compound; symmetry; system; lab value; functional; remark; bulk modulus B0 [GPa]
TiLa2PbO6; R-3, No. 148; -; -; MACE-MPA-0 (machine-learned potential); -; 97
LaZn; Pm-3m; on the lattice of YZn; -; PET-OMat-S (machine-learned potential); -; 80
cubic BaSnO3; Pm-3m; started as Pmmm; bulk modulus = 145.87 GPa (cubic, ceramic, 298 K, about 95% dense, derived from measured E and G); PBE; -; 119
Zn7HgS6Te2; P3m1, No. 156; -; -; SevenNet-0 (machine-learned potential); -; 58
Sn2BaCaO6; P4/mmm, No. 123; -; -; rigid-ion Morse (force field); -; 156
Al5PAs3Sb; R3m, No. 160; -; -; PBEsol; -; 70
PdO2; I41/amd; -; -; MACE-MPA-0 (machine-learned potential); -; 130
Ti4NiMgO8; F-43m, No. 216; -; -; PET-OMat-S (machine-learned potential); -; 153
Al6CuIr; P-6m2, No. 187; -; -; PET-OMat-S (machine-learned potential); -; 115
ScIn3N4; P3m1, No. 156; lattice fixed to that of In3AlN4; -; SevenNet-l3i5 (machine-learned potential); -; 160
antiperovskite AlLa3C; -; -; -; PET-MAD-S 1.6 (machine-learned potential); -; 66
Co3PtSi4; R3, No. 146; -; -; PET-OMat-S (machine-learned potential); -; 207
beta-Hg; I4/mmm; -; Hg (solid, R-3m): bulk modulus = 38.2 GPa (solid, below room temperature); PET-MAD-S 1.6 (machine-learned potential); doubtful: it relaxed to a cell whose proportions differ from the given one's by over 8%; 20
Ga4PSb3; Pmm2, No. 25; -; -; r2SCAN; -; 60
Li5AgO2S; P4/mmm; -; -; MACE-MPA-0 (machine-learned potential); -; 56
TiSc3N4; Pm-3m, No. 221; -; -; PET-OMAD-S (machine-learned potential); -; 234
TaHf3C4; Pm-3m, No. 221; -; -; MACE-MPA-0 (machine-learned potential); -; 309
Pd7Pt7Li2; C2, No. 5; -; -; PET-OMat-S (machine-learned potential); -; 172
ZnCdSe2; R3m, No. 160; -; -; SevenNet-l3i5+D3(BJ) (machine-learned potential); -; 54
ZnMgO2; Pmn21, No. 31; -; -; PET-MAD-S 1.6 (machine-learned potential); -; 122
TiZnCu2Se4; I-42m, No. 121; -; -; PET-MAD-S 1.6 (machine-learned potential); -; 68
ZnCd3Se4; Pm, No. 6; -; -; LDA; -; 59
Na4LiBr5; I4/mmm; -; -; r2SCAN; -; 23
NiLiO6Br; P312, No. 149; -; -; SevenNet-l3i5 (machine-learned potential); -; 59